Within r²SCAN+U, Ba2Co9O14 (barium cobalt oxide) in R-3 is found to have a K0 of 157 GPa.

Within r2SCAN, SrGaGe (strontium gallium germanide) in P63/mmc is found to have a K0 of 51 GPa.